Simulation summary

Calculations on a Sb_Te center (next to 3 Ti) in trigonal HfTiSe₂Te₂ (P3m1) (on 1 of 8 sublattice sites) with DFT (LDA) yield an electronic DOS in a window of about ±0.4 eV centered on the Fermi energy of 0.402 states/eV per atom.
With DFT (LDA), we obtain for a neutral Si vacancy (site 3 of 4) in TiTaSi4 (Amm2) (30-atom cell) an electronic DOS in a window of about ±0.4 eV centered on the Fermi energy of 0.331 states/eV per atom.
Calculations on Sn2GeC2Si7 (Cm) with DFT-PBE yield an electronic DOS in a window of about ±0.4 eV centered on the Fermi energy of 0.195 states/eV per atom.
With DFT-PBE, we obtain for an Oᵢ⁰ center in fcc iridium (periodic cell with 27 atoms) an electronic DOS in a window of about ±0.4 eV centered on the Fermi energy of 0.890 states/eV per atom.
Calculations on a Pt_Au center in rhombohedral PdAu (R3̄m) (+1% biaxial strain in the (0001) plane (cubic {111}), 12.5% Pt substitution) with DFT-PBEsol (remark: doubtful) yield an electronic DOS in a window of about ±0.4 eV centered on the Fermi energy of 0.825 states/eV per atom.
With DFT-PBEsol, we obtain for orthorhombic iron ditelluride an electronic DOS in a window of about ±0.4 eV centered on the Fermi energy of 0.335 states/eV per atom.
With revPBE, we obtain for rhombohedral TiIrO₃ (R3c) an electronic DOS in a window of about ±0.4 eV centered on the Fermi energy of 0.577 states/eV per atom, an electron spin polarization in an energy window around EF of 56.58 % and a largest local magnetic moment (spin contribution) of 0.557 μB.
With RPBE, we obtain for α-diniobium carbide (Pnma) an electronic DOS in a window of about ±0.4 eV centered on the Fermi energy of 0.438 states/eV per atom.
Calculations on an In_Si center in rhombohedral Ge₇Si (R3) (on 1 of 4 sublattice sites) with DFT-PBE (remark: doubtful: the average over energy may be far from the value at the Fermi level itself, and can even change the other way) yield an electronic DOS in a window of about ±0.4 eV centered on the Fermi energy of 0.189 states/eV per atom.
Calculations on a neutral O vacancy in WO2 (Cmcm) (24-atom cell) with DFT-PBEsol (remark: doubtful: the average over energy may be far from the value at the Fermi level itself, and can even change the other way) yield an electronic DOS in a window of about ±0.4 eV centered on the Fermi energy of 0.695 states/eV per atom.
Calculations on Au substituting for Cu in NiAs-type SnCu (P63/mmc) (25% Au) with DFT-PBE yield an electronic DOS in a window of about ±0.4 eV centered on the Fermi energy of 0.315 states/eV per atom.
Calculations on orthorhombic WMo₂ReS₈ (Pmm2) with TPSS (remark: doubtful: the cell's symmetry or starting geometry may have kept it from a lower structure) yield an electronic DOS in a window of about ±0.4 eV centered on the Fermi energy of 0.234 states/eV per atom.